Li3MnV4O12 in P1
functional: r²SCAN+U
ΔEf: -2.38 eV/atom

Rb2PuHCl6 in P-1
functional: r²SCAN+rVV10
energy above the convex hull: 92 meV/atom
E_coh: 3.57 eV/atom
mass density: 3.59 g/cc
ΔEf with SOC: -1.996 eV/atom